Computed values

At the HSE06 on r²SCAN geometries level, an In atom (bonded to 5 O; to 6 O without the defect; 2.56 Å from the defect) at an O vacancy holding one H (charge -1; as H on metal; the missing O was bonded to 3 In and 1 Ga; nearest metals In at 2.2 Å, In at 2.2 Å, Ga at 2.6 Å, In at 2.9 Å and In at 3.0 Å) in a-In–Ga–Zn–O with cation ratio In:Ga:Zn = 4:1:1 (remark: such values missed their lab check, which had only other elements; a learned potential made the glass; metals trap two of the electrons, and in HSE06 such forms are almost never as stable as charge +1; includes a lasting rearrangement of the glass; the sign means little, as η is near 1) shows a ¹¹⁵In nuclear quadrupole coupling constant (C_Q) of -195 MHz.